Relaxed structures from a DFT study of the reaction SiH2I2* → SiHI2* + H* on Si-terminated TaSi2(10-12) precovered with 7.9 CH3 per nm²

They can include metastable forms and reference structures, such as a clean host or a free molecule. Learned potentials proposed many of the starting structures, and made any amorphous part.

A slab (C12H36Si60Ta27), relaxed in rev-vdW-DF2 with the first 45 atoms held:
135
Lattice="14.3049 0 0 -4.6427 10.6756 0 0 0 25" pbc="T T F"
Si 10.787 1.638 6
Si 6.519 2.264 6.038
Si -0.298 5.197 6
Si 9.74 5.822 6.038
Si 2.923 8.755 6
Si -1.344 9.381 6.038
Si 13.721 0.529 6.488
Si 2.636 4.087 6.488
Si 5.857 7.646 6.488
Ta 8.317 0.564 6.88
Si 4.068 1.101 6.86
Ta 11.538 4.123 6.88
Si 7.289 4.66 6.86
Ta 0.454 7.681 6.88
Si 10.509 8.218 6.86
Ta 0.257 3.004 7.31
Ta 3.478 6.563 7.31
Ta 6.698 10.121 7.31
Ta 1.67 0.107 7.74
Ta 4.891 3.665 7.74
Ta 8.112 7.224 7.74
Si 9.069 3.049 7.759
Si -2.015 6.607 7.759
Si 1.205 10.166 7.759
Si 12.182 1.921 8.132
Si 1.098 5.48 8.132
Si 4.319 9.038 8.132
Si 6.761 2.045 8.581
Si 2.493 2.671 8.62
Si 9.981 5.604 8.581
Si 5.714 6.229 8.62
Si -1.103 9.162 8.581
Si 8.935 9.788 8.62
Si 9.695 0.936 9.069
Si -1.389 4.494 9.069
Si 1.831 8.053 9.069
Si 0.042 1.508 9.442
Si 3.263 5.067 9.442
Si 6.483 8.625 9.442
Ta 4.291 0.971 9.461
Ta 7.512 4.53 9.461
Ta 10.733 8.088 9.461
Ta 10.536 3.411 9.891
Ta -0.548 6.97 9.891
Ta 2.672 10.528 9.891
Ta 11.956 0.509 10.313
Si 5.057 3.458 10.317
Ta 0.873 4.067 10.3
Si 8.252 7.02 10.322
Ta 4.085 7.635 10.258
Si -2.817 10.566 10.311
Si 8.165 2.324 10.673
Si 11.39 5.884 10.676
Si 0.309 9.433 10.659
Si 12.786 3.112 11.13
Si 2.708 2.472 11.246
Si 5.933 6.027 11.241
Si 4.932 10.202 11.169
Si 1.67 6.6 11.276
Si 9.121 9.585 11.326
Si 5.668 1.387 11.733
Si 8.841 4.942 11.78
Si -2.236 8.493 11.822
Ta 0.305 1.463 11.946
Ta 3.503 4.949 11.975
Ta 6.676 8.493 12.025
Si 10.326 1.858 12.117
Si -0.733 5.502 12.142
Si 2.489 8.988 12.104
Ta 3.331 0.24 12.359
Ta 6.536 3.79 12.407
Ta 9.763 7.317 12.367
Ta 7.924 0.833 12.759
Ta 11.153 4.388 12.75
Si 4.289 7.288 12.811
Ta 0.046 8.033 12.768
Si 12.326 0.676 12.899
Si 0.92 3.942 12.977
Si 4.175 2.775 13.189
Si -3.633 9.975 13.307
Si 7.438 6.375 13.39
Si 8.862 3.121 13.535
Si 0.976 10.322 13.507
Si -2.257 6.686 13.623
Si -1.201 2.878 13.791
Si 4.48 9.386 13.757
H 7.101 8.995 14.078
Si 2.437 5.284 14.303
C 7.343 10.089 14.283
H 3.043 0.717 14.445
H 6.048 4.229 14.436
H 0.359 6.623 14.408
H 1.85 7.743 14.443
H 9.606 7.696 14.522
C 3.354 1.794 14.633
C 6.462 5.268 14.658
C 1.386 6.809 14.817
C 8.776 6.976 14.75
H 7.57 0.906 14.863
H 2.406 2.284 14.898
H 10.778 4.423 14.876
H 5.543 5.804 14.944
H 8.26 10.021 14.885
H 6.534 10.461 14.926
C 6.534 0.434 15.004
C 9.882 3.726 15.041
C -3.665 9.944 15.243
H 5.946 1.248 15.446
H 9.227 6.181 15.35
H 8.11 7.579 15.39
H 3.997 1.713 15.521
H 10.301 2.843 15.546
H 7.096 5.104 15.541
C -1.949 7.011 15.5
H 0.709 0.275 15.594
H -2.648 9.725 15.598
C -0.938 2.618 15.684
H -1.382 7.928 15.723
C 4.574 9.011 15.655
H 9.965 9.22 15.722
H 9.26 4.286 15.753
H 2.08 10.333 15.76
H 0.097 2.327 15.918
H -1.383 6.154 15.898
H 1.243 6.932 15.902
H 5.385 8.293 15.86
H 3.854 3.973 15.996
C 3.046 4.713 16.019
H -2.911 7.064 16.033
H 3.631 8.548 15.984
H 12.693 1.843 16.085
H -1.158 3.56 16.213
H 4.741 9.917 16.259
H 3.431 5.614 16.527
H 2.219 4.321 16.633
